crystal & case & method & remark & result \\
\hline
amorphous InGaZnO4 of low density (5.24 g/cm³) & O atom (of those within 4 Å) whose 1s level changes most at an O vacancy (charge +2) & LAK on r²SCAN geometries & such values missed their lab check; a learned potential made the glass; some sites aren't minima in HSE06; most sites include a lasting rearrangement of the glass & unsigned ¹⁷O QCC (C_Q), avg. of the 3 O(2 In, 1 Zn) sites 4.00 MHz; unsigned ¹⁷O QCC (C_Q), avg. of the 3 O(2 In, 2 Zn) sites 2.61 MHz; size of the quadrupole coupling C_Q of ¹⁷O (mean over the 5 sites where it's bonded to 1 In, 1 Ga and 1 Zn) 5.51 MHz \\
a-Ga-Zn-O (cation ratio Ga:Zn = 1:1) & O atom (of those within 4 Å) whose 1s level changes most at interstitial H (charge -1) & LAK on r²SCAN geometries & such values missed their lab check; a learned potential made the glass; some sites include a lasting rearrangement of the glass; most sites probably have a lower form & mean magnitude of the ¹⁷O quadrupolar coupling constant C_Q over 8 sites 3.85 MHz; lower end of the range of ¹⁷O C_Q magnitudes across 8 sites 1.86 MHz; maximum absolute nuclear quadrupole coupling constant C_Q of oxygen-17 among 8 sites 5.09 MHz; 1σ width of the distribution of oxygen-17 quadrupolar coupling (C_Q) magnitudes over 8 sites 0.96 MHz \\
a-Ga-Zn-O (cation ratio Ga:Zn = 2:1) & hydroxyl's O at interstitial H (charge -1; with two electrons trapped on metals) & HSE06 on r²SCAN geometries & such values missed their lab check; a learned potential made the glass; most sites include a lasting rearrangement of the glass; most sites are probably less stable than at charge +1 & mean magnitude of the ¹⁷O quadrupolar coupling constant C_Q over 6 sites 5.12 MHz; lower end of the range of ¹⁷O C_Q magnitudes across 6 sites 2.81 MHz; maximum absolute nuclear quadrupole coupling constant C_Q of oxygen-17 among 6 sites 7.11 MHz; 1σ width of the distribution of oxygen-17 quadrupolar coupling (C_Q) magnitudes over 6 sites 1.63 MHz \\
a-InGaZnO (In:Ga:Zn = 10:1:1) & hydroxyl's O at interstitial H (charge -1; with two electrons trapped on metals) & HSE06 on r²SCAN geometries & such values missed their lab check; a learned potential made the glass; most sites may ionize in a larger cell; some sites aren't minima in HSE06; most sites include a lasting rearrangement of the glass; most sites are probably less stable than at charge +1 & size of the quadrupole coupling C_Q of ¹⁷O (mean over the 7 sites where it's bonded to 3 In) 5.55 MHz \\
a-In-Ga-O (cation ratio In:Ga = 2:1) & O atom (of those within 4 Å) whose 1s level changes most at an O vacancy (charge +2) & HSE06 on r²SCAN geometries & such values missed their lab check; a learned potential made the glass; some sites aren't minima in HSE06; some sites include a lasting rearrangement of the glass & mean magnitude of the ¹⁷O quadrupolar coupling constant C_Q over 7 sites 3.95 MHz; lower end of the range of ¹⁷O C_Q magnitudes across 7 sites 2.56 MHz; maximum absolute nuclear quadrupole coupling constant C_Q of oxygen-17 among 7 sites 6.23 MHz; 1σ width of the distribution of oxygen-17 quadrupolar coupling (C_Q) magnitudes over 7 sites 1.42 MHz \\
a-In-Ga-O (cation ratio In:Ga = 1:1) & hydroxyl's O at interstitial H (charge +1) & r2SCAN & such values missed their lab check; a learned potential made the glass; some sites include a lasting rearrangement of the glass & mean magnitude of the ¹⁷O quadrupolar coupling constant C_Q over 16 sites 5.55 MHz; lower end of the range of ¹⁷O C_Q magnitudes across 16 sites 3.45 MHz; maximum absolute nuclear quadrupole coupling constant C_Q of oxygen-17 among 16 sites 6.82 MHz; 1σ width of the distribution of oxygen-17 quadrupolar coupling (C_Q) magnitudes over 16 sites 0.88 MHz; size of the quadrupole coupling C_Q of ¹⁷O (mean over the 3 sites where it's bonded to 2 In) 5.71 MHz; unsigned ¹⁷O QCC (C_Q), avg. of the 5 O(2 In, 1 Ga) sites 5.68 MHz \\
a-InGaZnO (In:Ga:Zn = 4:2:3) & hydroxyl's O at an O vacancy holding two H (charge +2) & r2SCAN & such values missed their lab check; a learned potential made the glass & mean magnitude of the ¹⁷O quadrupolar coupling constant C_Q over 6 sites 5.18 MHz; lower end of the range of ¹⁷O C_Q magnitudes across 6 sites 2.47 MHz; maximum absolute nuclear quadrupole coupling constant C_Q of oxygen-17 among 6 sites 6.63 MHz; 1σ width of the distribution of oxygen-17 quadrupolar coupling (C_Q) magnitudes over 6 sites 1.58 MHz \\
a-In-Ga-O (cation ratio In:Ga = 1:2) & O atom (of those within 4 Å) whose 1s level changes most at interstitial H (charge -1) & LAK on r²SCAN geometries & such values missed their lab check; a learned potential made the glass; some sites include a lasting rearrangement of the glass; most sites probably have a lower form & mean magnitude of the ¹⁷O quadrupolar coupling constant C_Q over 8 sites 4.37 MHz; lower end of the range of ¹⁷O C_Q magnitudes across 8 sites 2.51 MHz; maximum absolute nuclear quadrupole coupling constant C_Q of oxygen-17 among 8 sites 5.64 MHz; 1σ width of the distribution of oxygen-17 quadrupolar coupling (C_Q) magnitudes over 8 sites 1.32 MHz \\
a-InGaZnO (In:Ga:Zn = 1:2:1) & O atom (of those within 4 Å) whose 1s level changes most at an O vacancy (charge 0) & HSE06 on r²SCAN geometries & such values missed their lab check; a learned potential made the glass; some sites include a lasting rearrangement of the glass & mean magnitude of the ¹⁷O quadrupolar coupling constant C_Q over 16 sites 4.99 MHz; lower end of the range of ¹⁷O C_Q magnitudes across 16 sites 2.60 MHz; maximum absolute nuclear quadrupole coupling constant C_Q of oxygen-17 among 16 sites 6.46 MHz; 1σ width of the distribution of oxygen-17 quadrupolar coupling (C_Q) magnitudes over 16 sites 1.31 MHz; unsigned ¹⁷O QCC (C_Q), avg. of the 4 O(2 Ga, 1 Zn) sites 5.75 MHz; size of the quadrupole coupling C_Q of ¹⁷O (mean over the 4 sites where it's bonded to 1 In, 1 Ga and 1 Zn) 4.90 MHz \\
a-InGaZnO (In:Ga:Zn = 4:1:1) & O atom (of those within 4 Å) whose 1s level changes most at an O vacancy (charge +2) & HSE06 on r²SCAN geometries & such values missed their lab check; a learned potential made the glass; some sites include a lasting rearrangement of the glass & size of the quadrupole coupling C_Q of ¹⁷O (mean over the 3 sites where it's bonded to 3 In) 6.03 MHz \\
a-In-Zn-O (cation ratio In:Zn = 1:2) & O atom (of those within 4 Å) whose 1s level changes most at an O vacancy (charge 0) & LAK on r²SCAN geometries & such values missed their lab check; a learned potential made the glass; some sites may ionize in a larger cell; some sites aren't minima in HSE06; some sites include a lasting rearrangement of the glass & mean magnitude of the ¹⁷O quadrupolar coupling constant C_Q over 8 sites 3.50 MHz; lower end of the range of ¹⁷O C_Q magnitudes across 8 sites 1.64 MHz; maximum absolute nuclear quadrupole coupling constant C_Q of oxygen-17 among 8 sites 5.22 MHz; 1σ width of the distribution of oxygen-17 quadrupolar coupling (C_Q) magnitudes over 8 sites 1.44 MHz \\
amorphous In-Ga-Zn oxide (In:Ga:Zn = 3:1:2) & hydroxyl's O at interstitial H (charge +1) & LAK on r²SCAN geometries & such values missed their lab check; a learned potential made the glass; some sites aren't minima in HSE06; some sites include a lasting rearrangement of the glass & mean magnitude of the ¹⁷O quadrupolar coupling constant C_Q over 22 sites 5.62 MHz; lower end of the range of ¹⁷O C_Q magnitudes across 22 sites 2.82 MHz; maximum absolute nuclear quadrupole coupling constant C_Q of oxygen-17 among 22 sites 7.15 MHz; 1σ width of the distribution of oxygen-17 quadrupolar coupling (C_Q) magnitudes over 22 sites 1.06 MHz; size of the quadrupole coupling C_Q of ¹⁷O (mean over the 3 sites where it's bonded to 2 In) 5.80 MHz; unsigned ¹⁷O QCC (C_Q), avg. of the 7 O(2 In, 1 Zn) sites 5.70 MHz \\